Calculated properties

At the DFT-LDA level, ordered ZrS1.25Se0.75 (space group Cm) shows a near-Fermi-level density of states (DOS, window half-width ≈ 0.4 eV) of 0.344 states/eV per atom. At the optB88-vdW level, Al2Nb3Ti3C4 (space group P-3m1) shows a near-Fermi-level density of states (DOS, window half-width ≈ 0.4 eV) of 0.326 states/eV per atom. At the rVV10 level, GaB2N2P (space group P3m1) shows a near-Fermi-level density of states (DOS, window half-width ≈ 0.4 eV) of 0.105 states/eV per atom. At the SOGGA level, Ba4Zn3CdSn4 (space group Imm2) shows a near-Fermi-level density of states (DOS, window half-width ≈ 0.4 eV) of 0.406 states/eV per atom. According to r2SCAN+SOC, Al6Cd2ZnW3 (space group Fmmm) has a near-Fermi-level density of states (DOS, window half-width ≈ 0.4 eV) of 0.114 states/eV per atom and an enthalpy of mixing ΔH_mix from the I4/mmm end members WZnAl2 and WCdAl2 of 11.58 meV per atom. According to BEEF-vdW, 1T-palladium ditelluride has a near-Fermi-level density of states (DOS, window half-width ≈ 0.4 eV) of 0.529 states/eV per atom. According to r2SCAN+SOC, ordered Ta0.5Nb0.5PtZn4 (space group C2/m) has a near-Fermi-level density of states (DOS, window half-width ≈ 0.4 eV) of 0.530 states/eV per atom. At the DFT-LDA level, Hf3TeSe (space group Cmcm) shows a near-Fermi-level density of states (DOS, window half-width ≈ 0.4 eV) of 0.494 states/eV per atom. According to DFT-LDA, ordered Ti0.25Zr0.75S0.25Se1.75 (space group P3m1) has a near-Fermi-level density of states (DOS, window half-width ≈ 0.4 eV) of 0.264 states/eV per atom. According to MS2, Rh3Y2Ge (space group R-3m) has a near-Fermi-level density of states (DOS, window half-width ≈ 0.4 eV) of 0.520 states/eV per atom. At the HSE06 hybrid DFT level, GaRh2Si2 (space group C2/m) shows a near-Fermi-level density of states (DOS, window half-width ≈ 0.4 eV) of 0.197 states/eV per atom. According to optB86b-vdW, AlPd2Mg2 (space group C2/m) has a near-Fermi-level density of states (DOS, window half-width ≈ 0.4 eV) of 0.360 states/eV per atom. At the r2SCAN meta-GGA level, Cu3ReV4As4 (space group I4mm) shows a near-Fermi-level density of states (DOS, window half-width ≈ 0.4 eV) of 0.504 states/eV per atom and a highest phonon frequency at q = 0 for the cell used in the calculation of 324.7 cm^-1. According to optB88-vdW, ordered NbZr0.5Ti0.5S2Se2 (space group C2/m) has a near-Fermi-level density of states (DOS, window half-width ≈ 0.4 eV) of 0.512 states/eV per atom. According to DFT (PBEsol), W2VNb3 (space group P3m1) has a near-Fermi-level density of states (DOS, window half-width ≈ 0.4 eV) of 1.002 states/eV per atom, a VRH shear modulus G of 52.82 GPa, an E_VRH of 147.1 GPa, a highest phonon frequency at q = 0 for the cell used in the calculation of 265.1 cm^-1, an enthalpy of mixing ΔH_mix from the P-3m1 end members V2W and Nb2W of 28.70 meV per atom and a νH of 0.392. According to HSE06 hybrid DFT, HfGaSb (space group P4/nmm) has a near-Fermi-level density of states (DOS, window half-width ≈ 0.4 eV) of 0.599 states/eV per atom and a highest phonon frequency at q = 0 for the cell used in the calculation of 183.5 cm^-1. According to r2SCAN meta-GGA, ordered Ta0.5Nb0.5Pt4 (space group P4/m) has a near-Fermi-level density of states (DOS, window half-width ≈ 0.4 eV) of 0.941 states/eV per atom, a highest phonon frequency at q = 0 for the cell used in the calculation of 187.6 cm^-1 and an enthalpy of mixing ΔH_mix from the I4/m end members TaPt4 and NbPt4 of -0.362 meV per atom. At the DFT (PBEsol) level, PtZnYGe2 (space group F222) shows a near-Fermi-level density of states (DOS, window half-width ≈ 0.4 eV) of 0.209 states/eV per atom and a highest phonon frequency at q = 0 for the cell used in the calculation of 288.6 cm^-1. According to r2SCAN-L, Ni2PtCoN (space group P4/mmm) (remark: not the ground state) has a near-Fermi-level density of states (DOS, window half-width ≈ 0.4 eV) of 1.327 states/eV per atom, a spin polarisation in the vicinity of the Fermi level of -1.56 % and a maximum atom-resolved spin moment of 1.431 μ_B. According to DFT-LDA, RhNiMg4 (space group P2/m) has a near-Fermi-level density of states (DOS, window half-width ≈ 0.4 eV) of 0.395 states/eV per atom and an enthalpy of mixing ΔH_mix from the I4/mmm end members Mg2Rh and Mg2Ni of 1.340 meV per atom. According to HSE12s, In4PN2Sb (space group Pm) has a near-Fermi-level density of states (DOS, window half-width ≈ 0.4 eV) of 0.114 states/eV per atom and an enthalpy of mixing ΔH_mix from the Pmm2 end members In4N3Sb and In4P3Sb of 34.97 meV per atom. At the DFT (PBEsol) level, ZnCu3MnHf (space group R3m) (remark: not the ground state) shows a near-Fermi-level density of states (DOS, window half-width ≈ 0.4 eV) of 0.766 states/eV per atom, a spin polarisation in the vicinity of the Fermi level of -43.78 %, a VRH shear modulus G of 59.64 GPa, an E_VRH of 157.4 GPa, a highest phonon frequency at q = 0 for the cell used in the calculation of 364.0 cm^-1 and a maximum atom-resolved spin moment of 2.553 μ_B. According to DFT (PBEsol), ordered Mg0.5Cd0.5Sc4Zr (space group I4/mmm) ((110) biaxial strain, ε = +1.6%) has a near-Fermi-level density of states (DOS, window half-width ≈ 0.4 eV) of 1.429 states/eV per atom, a strain energy of 4.906 meV per atom and an avg. in-plane stress (+ = tension) of 2.021 GPa. According to DFT-LDA, Al3SbTe2 (space group C2/m) has a near-Fermi-level density of states (DOS, window half-width ≈ 0.4 eV) of 0.288 states/eV per atom.